Simulation summary

- Al2O3 on Si(001), interstitial H (charge -1; 0.9 Å into the Si from the interface; nearest its centre are H at 0.0 Å, Si at 1.5 Å and O at 2.4 Å) in a stack: PBEsol on HSE06 geometries (remark: atoms' shifts narrowly missed their lab check; one small model of the interface) change in initial-state Si 2p binding energy caused by the defect at one atom 1.5 Å from its centre -1.11 eV, change in initial-state O 1s binding energy caused by the defect at one atom 2.4 Å from its centre -0.65 eV, change in initial-state O 1s binding energy caused by the defect at one atom 2.5 Å from its centre -0.25 eV, change in initial-state Si 2p binding energy caused by the defect at one atom 2.5 Å from its centre -0.19 eV, change in initial-state Al 2p binding energy caused by the defect at one atom 2.7 Å from its centre -0.04 eV, change in initial-state Si 2p binding energy caused by the defect at one atom 2.7 Å from its centre -0.42 eV
- gaseous W(NH2)2Br3: ωB97M-V//ωB97X-D3(BJ) multiplicity of the electronic ground state 2
- ordered Hf0.5Zr0.5O2 [No. 7], La_Hf-Mg_Hf complex, polar orthorhombic phase, Hf and Zr in alternate (001) planes, charge -1, atom: O with 1 O at 1.51 Å, 1 Mg at 2.00 Å, 1 Zr at 2.23 Å and 1 La at 2.94 Å, 2.0 Å from the defect: r2SCAN ΔSCF (remark: such values missed their lab check) O 1s core-level shift relative to the same site in the perfect crystal 2.23 eV, O 1s BE shift referenced to the mean over O sites in the pristine host 2.01 eV, initial-state O 1s binding-energy shift with respect to the corresponding site in the pristine crystal 2.11 eV, core-hole screening component of the oxygen 1s XPS chemical shift vs. the same crystallographic site in the defect-free crystal 0.12 eV
- bare (0001)-oriented β-Si3N4 surface, C atom (bonded to O and Mo, and to N of the surface; one of 2 alike) of intact adsorbed Mo(CO)6, adsorbed at a surface density of 0.67 × 10¹⁴ per cm²: r2SCAN+rVV10 (remark: the surface is metastable, as it has a lower form; at best metastable, as a reacted form is lower) bonded C–O distance 1.37 angstrom, bonded C–Mo distance 2.18 angstrom, r(C_ads–N_surf) 1.35 angstrom, height h above the top non-H atom of the adsorbate-free slab 0.8 angstrom
- amorphous In-Ga oxide (In:Ga = 2:1), O atom (bonded to 2 In and 1 Ga at 1.84 to 2.11 Å), defect-free, quenched sample 3: DFT (r2SCAN) (remark: such values missed their lab check; a learned potential made the glass; the sign means little, as η is near 1) ¹⁷O quadrupolar coupling constant C_Q -4.09 MHz, quadrupole asymmetry parameter η 0.96
- SiHMe3 adsorbed on bare Cu2O(111), adsorbed without dissociation, 0.81/nm²: r2SCAN+rVV10 (remark: not checked against measurements; at best metastable, as a reacted form is lower in r2SCAN+rVV10) E_ads (negative for stable adsorption) -1.16 eV
- the aqueous reaction H2O + H16GeO2Si9 (SMILES O[Si]1(O)[SiH]2[SiH2][SiH]3[SiH2][SiH]([SiH2]2)[SiH2][GeH]1[SiH2]3) → H18GeO3Si9 (SMILES O[Si](O)(O)[SiH]1[SiH2][SiH]2[SiH2][GeH2][SiH2][SiH]([SiH2]2)[SiH2]1), undissociated molecules at 1 mol/L in pure water, no explicit solvent: LC-ωPBE-D3(BJ)/SMD//B3LYP-D4 (remark: checked against only a few measurements) Gibbs free energy change for the reaction at 25 °C -48.2 kJ mol⁻¹
- bixbyite In2O3, F_O-Vac_In complex, indium site having 6 oxygen neighbours, mean distance 2.19 Å, excess of spin-up over spin-down worth 1 μB at charge +1 and 0 μB at charge 0: hybrid DFT (HSE06) (remark: one charge is never the lowest (negative U)) mass-weighted atomic displacement between the relaxed +1 and 0 charge states 3.44 amu^½ Å, maximum displacement of any atom between the q = +1 and q = 0 geometries 0.13 angstrom